DFT results

crystal, space group, functional, computed least direct gap [eV]
In2AlAsSe3, "Cm, monoclinic", HSE06, 1.37
CuZnGaSe3 (copper zinc gallium selenide), "Cm, monoclinic", HSE06, 1.19